Computed values

DFT (r2SCAN) gives PrAg2In in Fm-3m a volumetric mass density of 8.66 g/cc, a decomposition energy ΔEd (compound minus competing phases) of -17 meV/atom and an electronic density of states at the Fermi level N(EF) of 0.33 per eV per atom.